Simulation summary

Within SCAN, ordered Sc0.25Ga0.25Al0.5N (space group P4/mmm, tetragonal) is found to have a volume of 9.4 Å³ per atom.

Within PBE, AgP3 (space group Pm-3m) is found to have a volume of 16.3 Å³ per atom.

Cd4HgS2Te3 (space group Cm) (-2% biaxial strain in the (100) plane) was studied in MACE-MPA-0 (machine-learned potential), where its volume equals 31.6 Å³ per atom.

CoRu3Si4 (space group Pm, monoclinic) was studied in PBE, where its volume equals 13.2 Å³ per atom.

Within AM05, Hf2Zr3TaN6 (space group P3m1, trigonal) (-1.5% biaxial strain in the (0001) plane) is found to have a volume of 11.2 Å³ per atom.

Within r2SCAN, In6P5As (space group C222) (+1.2% biaxial strain in the (001) plane) is found to have a volume of 26.5 Å³ per atom.

Sn3Zn2CdS3Se3 (space group P31m, trigonal) was studied in PET-OMAD-S (machine-learned potential), where its volume equals 27.9 Å³ per atom.

InLiO (space group P4222) was studied in r2SCAN, where its volume equals 16.6 Å³ per atom.